Calculated properties

| formula | space group | case | experimental value | functional | remark | surface energy [J m-2] |
|---|---|---|---|---|---|---|
| Pd1 Se1 Te1(11-20) slab | P3m1, No. 156 | thickness t = 5.8 Å | - | PBEsol | - | 0.7 |
| B2 NiAl(1 1 0) slab | Pm-3m, No. 221 | thickness t = 10.1 Å | - | PBEsol | - | 1.8 |
| Ca2 Mg1 Pd1 Zn1(1 0 0) slab | Imm2, No. 44 | thickness t = 6.5 Å | - | PBEsol | - | 0.9 |
| GaAlN2 | R3m | (11-20) surface, 7.8 Å film | - | PBEsol | - | 2.2 |
| S3 Sb4 Te3(0 1 0) slab | C2/m, No. 12 | thickness t = 8.2 Å | - | r2SCAN | doubtful: it includes the strain energy of another functional's geometry | 0.1 |
| CuSe2 | Pnnm | (100) surface, 12.5 Å film | - | r2SCAN+rVV10 | doubtful: it includes the strain energy of another functional's geometry | 0.6 |
| Mo2 Nb2 W1(0001) slab | R-3m, No. 166 | thickness t = 9.2 Å | - | LDA | doubtful: it includes the strain energy of another functional's geometry | 3.7 |
| Al3 Co1 Ni2(10-10) slab | P-3m1, No. 164 | thickness t = 17.5 Å | - | PBEsol | - | 2.3 |
| Ca1 Hf1 Ir1 Zn1(1 1 0) slab | F-43m, No. 216 | thickness t = 4.7 Å | - | PBEsol | - | 0.8 |
| As2 Cr1 V1(1 1 0) slab | Pmc2₁, No. 26 | thickness t = 14.4 Å | - | PET-OMat-S (machine-learned potential) | - | 1.2 |
| GaAlNP | P3m1 | (11-20) surface, 7.0 Å film | - | PBE+D3(BJ) | doubtful: it includes the strain energy of another functional's geometry | 0.6 |
| Ti2N2O | Cmc21 | (010) surface, 9.0 Å film | - | MACE-MPA-0+D3(BJ) (machine-learned potential) | - | 1.5 |
| Mg1 O2 Zn1(0 1 0) slab | C2/m, No. 12 | thickness t = 7.6 Å | - | rigid-ion Morse (force field) | - | 2.0 |
| 3C-Ag(0 0 1) slab | - | thickness t = 10.1 Å | Ag (Fm-3m): mean surface energy 1.14 J/m² | PET-OMAD-S (machine-learned potential) | - | 1.2 |
| fluorite-type CoSi₂(1 1 1) slab | Fm-3m, No. 225 | thickness t = 6.2 Å | - | r2SCAN | - | 1.6 |
| Al1 N2 W1(11-20) slab | P3m1, No. 156 | thickness t = 6.0 Å | - | vdW-DF-C09 | doubtful: it includes the strain energy of another functional's geometry | 1.8 |